| Formula | Symmetry | Case | Method | Remark | Result |
|---|---|---|---|---|---|
| trigonal barium tetragermanate (BaGe₄O₉) | P321, #150 | p-type carriers | r2SCAN + SOC | - | Seebeck coefficient (1e+18 cm⁻³ doping, 300 K) 780 uV/K; Seebeck coefficient (1e+19 cm⁻³ doping, 300 K) 582 uV/K; Seebeck coefficient (1e+20 cm⁻³ doping, 300 K) 383 uV/K; Seebeck coefficient (1e+21 cm⁻³ doping, 300 K) 183 uV/K |
| Ca2SnSe3 | P-3m1 | at 300 K | r2SCAN+rVV10 | - | frequency ω at which the normalized cumulative κ_L of 100 nm grains reaches 50% 72 1/cm; frequency ω at which the normalized cumulative κ_L of 100 nm grains reaches 90% 170 1/cm |
| monoclinic Zn₂MoO₄(SeO₃) | P2₁, #4 | - | r2SCAN | signs depend on the cell's orientation | electronic contribution to the electro-optic coefficient r32 0.25 pm/V; electronic contribution to the electro-optic coefficient r43 0.25 pm/V; electronic contribution to the electro-optic coefficient r52 -0.10 pm/V; electronic contribution to the electro-optic coefficient r41 -0.10 pm/V; electronic contribution to the electro-optic coefficient r12 0.34 pm/V; electronic contribution to the electro-optic coefficient r63 -0.10 pm/V |
| monoclinic NbSe₂Br₂ | C2/m, #12 | free carriers (electrons) | r2SCAN + SOC | The undoped crystal's own electrons and holes change the coefficient by 10 μV/K or more up to 10¹⁸ per cm³ at 900 K, and the second set's often at heavier doping and lower temperature too. Those values hang on the gap, and on giving electrons and holes the same relaxation time. r2SCAN usually makes a gap too narrow. HSE06 gives these bands a gap of 1.73 eV | Seebeck coefficient (1e+18 cm⁻³ doping, 900 K) -540 uV/K; Seebeck coefficient (1e+19 cm⁻³ doping, 900 K) -557 uV/K; Seebeck coefficient (1e+20 cm⁻³ doping, 900 K) -365 uV/K; Seebeck coefficient (1e+21 cm⁻³ doping, 900 K) -162 uV/K |
| rhombohedral Sb₁₀Se₃ | R-3m, #166 | - | r2SCAN+rVV10 | without LO-TO splitting | highest phonon wavenumber at q = 0 (without LO–TO splitting) 183 1/cm |
| Lu2ZrO5 | Cmcm | at 600 K | r2SCAN | - | frequency at 50% cumulative lattice thermal conductivity 55 1/cm; frequency at 90% cumulative lattice thermal conductivity 194 1/cm |
| monoclinic Ba₃Sc₂Ge₄O₁₄ | C2, #5 | - | r2SCAN | signs depend on the cell's orientation | ionic part of the EO coefficient r63 -1.41 pm/V; ionic part of the EO coefficient r52 -1.34 pm/V; ionic part of the EO coefficient r22 -0.97 pm/V; ionic part of the EO coefficient r12 0.85 pm/V; ionic part of the EO coefficient r43 0.84 pm/V; ionic part of the EO coefficient r32 0.40 pm/V |
| MgHfN2 | I41/amd | holes | HSE06 + SOC | - | Seebeck coefficient (1e+18 cm⁻³ doping, 600 K) 577 uV/K; Seebeck coefficient (1e+19 cm⁻³ doping, 600 K) 380 uV/K; Seebeck coefficient (1e+20 cm⁻³ doping, 600 K) 198 uV/K; Seebeck coefficient (1e+21 cm⁻³ doping, 600 K) 85 uV/K |
| rhombohedral scandium dihydrogen phosphate (Sc(H₂PO₄)₃) | R3c, #161 | - | r2SCAN | - | single-axis rms displacement u_rms (Sc, 298 K) 0.083 Å; single-axis rms displacement u_rms (H, 298 K) 0.205 Å; single-axis rms displacement u_rms (P, 298 K) 0.108 Å; single-axis rms displacement u_rms (O, 298 K) 0.155 Å |
| monoclinic LiScAs₂O₇ | C2, #5 | - | r2SCAN | - | largest purely electronic Pockels coefficient r_el 0.64 pm/V |
| monoclinic YSc₃S₆ | P2₁/m, #11 | at 600 K | r2SCAN | - | lattice heat conductivity 1.8 W m⁻¹ K⁻¹; isotopically pure lattice thermal conductivity 1.8 W m⁻¹ K⁻¹; lattice thermal conductivity at a grain size of 100 nm 1.6 W m⁻¹ K⁻¹; thermal diffusivity due to phonons 0.89 mm²/s; C_V per unit volume 1.98 MJ/(m³ K); anharmonic linewidth/frequency (heat-capacity-weighted, %) 3.7 |
| orthorhombic NH₄Li₂Be₂F₇ | Pnma, #62 | - | r2SCAN | has imaginary modes; without LO-TO splitting | highest phonon wavenumber at q = 0 (without LO–TO splitting) 3464 1/cm |